compound & system & theory & remark & bonded Si–H distance [angstrom] & d_Si-Si [angstrom] & substrate–adsorbate bond distance d(Si–C) [angstrom] \\
\hline
dimerized Si(100) (2×1) with a monolayer of H, one on each dimer atom & surface Si atom (bonded to H and 2 Si, and to C of the adsorbate; 0.1 Å above the adsorbate-free surface's top heavy atom; one of 2 alike) beside reacted C2H2 (inserted into a surface Si-Si bond), adsorption density 0.85 nm⁻² & r²SCAN+rVV10 & other products may be lower & 1.49 & 2.35 & 1.87 \\